Computed values

formula  case  theory  remark  initial-state O 1s binding-energy shift (relative to its element's mean in the defect-free film) [eV]  initial-state O 1s binding-energy shift (relative to the same atom without the defect) [eV]
InGaZnO4 in the amorphous phase  O atom (bonded to 1 Ga and 3 Zn; 2.78 Å from the defect) at an O vacancy with one H 3.4 Å away (charge -1; as H on metal; the missing O was bonded to 3 In and 1 Ga; the metals nearest to the vacant site are Ga at 1.5 Å, Zn at 1.9 Å, Ga at 2.2 Å, Zn at 3.2 Å and Ga at 3.3 Å)  r²SCAN  not checked against measurements; a learned potential made the glass; metals trap two of the electrons, and in HSE06 such forms are almost never as stable as charge +1; without the cell's charged background, about 0.2 eV higher per unit of positive charge; with the core hole its sign may differ  0.00  -0.45
amorphous 10:1:1 indium-gallium-zinc oxide  O atom (bonded to 3 In and 1 Zn; 2.93 Å from the defect) at an O vacancy (charge 0; the missing O was bonded to 4 In; nearest metals In at 1.4 Å, In at 2.1 Å, In at 2.2 Å, In at 2.5 Å and In at 3.8 Å)  r²SCAN  not checked against measurements; a learned potential made the glass; it may ionize in a larger cell; with the core hole its sign may differ  0.70  0.26
amorphous In-Zn oxide (In:Zn = 1:5)  O atom (bonded to 3 In and 1 Zn; 3.00 Å from the defect) at interstitial H (charge -1; as H on metal; nearest metals Zn at 1.7 Å, Zn at 1.7 Å, Zn at 2.1 Å, Zn at 2.6 Å and In at 3.1 Å)  r²SCAN  not checked against measurements; a learned potential made the glass; usually not the lowest form at this charge; without the cell's charged background, about 0.2 eV higher per unit of positive charge; with the core hole its sign may differ  0.16  0.27
a-InGaO (In:Ga = 1:5)  O atom (bonded to 3 Ga; 2.85 Å from the defect) at an O vacancy with one H 2.8 Å away (charge -1; as H on metal; the missing O was bonded to 3 Ga; the metals nearest to the vacant site are Ga at 1.5 Å, Ga at 1.7 Å, Ga at 2.2 Å, Ga at 3.2 Å and Ga at 3.3 Å)  r²SCAN  not checked against measurements; a learned potential made the glass; metals trap two of the electrons, and in HSE06 such forms are almost never as stable as charge +1; without the cell's charged background, about 0.2 eV higher per unit of positive charge; with the core hole its sign may differ  -0.10  0.18
amorphous In-Ga-Zn oxide (In:Ga:Zn = 2:3:1)  O atom (bonded to 2 In and 2 Zn; 3.28 Å from the defect) at an O vacancy with one H 2.9 Å away (charge -1; as H on metal; the missing O was bonded to 1 In and 2 Ga; the metals nearest to the vacant site are Ga at 1.4 Å, Ga at 1.6 Å, In at 2.2 Å, Ga at 2.8 Å and Ga at 3.5 Å)  r²SCAN  not checked against measurements; a learned potential made the glass; metals trap two of the electrons, and in HSE06 such forms are almost never as stable as charge +1; without the cell's charged background, about 0.2 eV higher per unit of positive charge; with the core hole its sign may differ  -0.56  -0.06
amorphous 1:3:2 indium-gallium-zinc oxide  O atom (bonded to 1 In, 2 Ga and 1 Zn; 2.63 Å from the defect) at an O vacancy (charge 0; the missing O was bonded to 1 In, 1 Ga and 2 Zn; nearest metals In at 1.5 Å, Zn at 1.8 Å, Ga at 2.0 Å, Zn at 2.5 Å and Ga at 3.6 Å)  r²SCAN  not checked against measurements; a learned potential made the glass; with the core hole its sign may differ  -0.35  0.12
a-GaZnO (Ga:Zn = 1:5)  O atom (bonded to 4 Zn; 3.15 Å from the defect) at an O vacancy holding one H (charge -1; as H on metal; the missing O was bonded to 5 Zn; nearest metals Zn at 2.0 Å, Zn at 2.0 Å, Zn at 2.2 Å, Zn at 2.4 Å and Zn at 2.5 Å)  r²SCAN  not checked against measurements; a learned potential made the glass; it may ionize in a larger cell; metals trap two of the electrons, and in HSE06 such forms are almost never as stable as charge +1; without the cell's charged background, about 0.2 eV higher per unit of positive charge; with the core hole its sign may differ  -0.40  0.14
a-GaZnO (Ga:Zn = 1:1)  O atom (bonded to 2 Ga and 1 Zn; 2.96 Å from the defect) at an O vacancy (charge 0; the missing O was bonded to 2 Ga and 1 Zn; nearest metals Zn at 1.4 Å, Ga at 1.7 Å, Ga at 3.0 Å, Ga at 3.1 Å and Ga at 3.4 Å)  r²SCAN  not checked against measurements; a learned potential made the glass; with the core hole its sign may differ  0.18  -0.14